DFT results

r²SCAN run on CsMg₃ZnPAs₂ in Pmm2, under biaxial strain of -1.5% in the (010) plane finished: volume = 24.7 Å³/atom
r²SCAN run on Au₇Pt in I4/mmm finished: electronic density of states near the Fermi level (within about 0.2 eV) = 0.290 states/eV per atom
rVV10 run on C₁₇H₁₅NS₄ in P1 (remark: doubtful: the cell isn't fully relaxed; without LO-TO splitting) finished: highest-frequency Γ mode without LO–TO splitting = 3131 cm⁻¹
rev-vdW-DF2 run on ordered ReS₀.₅Se₁.₅ in P3m1 (remark: doubtful: it relaxed to a cell whose proportions differ from the given one's by over 8%; without LO-TO splitting) finished: highest-frequency Γ mode without LO–TO splitting = 357 cm⁻¹
LDA run on Cu₃Li in Pm3̄m finished: bulk modulus = 137 GPa
r²SCAN run on TaPCl in Cm, under biaxial strain of +2% in the (001) plane finished: electronic density of states near the Fermi level (within about 0.2 eV) = 0.239 states/eV per atom
PBEsol run on ZnFe₂Se₄ in C2/m finished: volume = 17.1 Å³/atom
PET-OMat-S (machine-learned potential) run on Ca2NbO3 in C2/m finished: volume = 12.7 Å³/atom